- Mg2HfTiRh4 (P4/mmm): r2SCAN ρ × λ (worst axis) 40.1 ×10⁻¹⁶ Ω m²
- ScZrSi2 (Amm2): r2SCAN ρ × λ (worst axis) 35.0 ×10⁻¹⁶ Ω m²
- Ba3Pd2Ag (R-3c): r2SCAN ρ × λ (worst axis) 47.1 ×10⁻¹⁶ Ω m²
- BaAu4Sb4 (P42/n): r²SCAN+rVV10 ρ × λ (worst axis) 71.0 ×10⁻¹⁶ Ω m²
- Sc2Mg2PtAuZn2 (P-4m2): r2SCAN ρ × λ (worst axis) 11.4 ×10⁻¹⁶ Ω m²
- Ta2TeSe3 (P-6m2): r²SCAN+rVV10 ρ × λ (worst axis) 296 ×10⁻¹⁶ Ω m², spin polarization of the current -8 %
- Sc2FeGa8 (P4/mmm): r2SCAN ρ × λ (worst axis) 21.8 ×10⁻¹⁶ Ω m²
- HfZrBiP (P-6m2): r2SCAN ρ × λ (worst axis) 51.5 ×10⁻¹⁶ Ω m²